Computed values

Q: What does HSE give for the magnesium lanthanum iron oxide MgLa$_2$FeO$_6$ (#12) (at 4 GPa)?
A: The calculated band gap E$_g$ is 2.8 eV.

Task: estimate the r2SCAN+D3(BJ) result for SnMo$_3$SSe$_7$ (#6) (on the lattice of VMo3SSe7).
Answer: calculated band gap E$_g$ 0.0 eV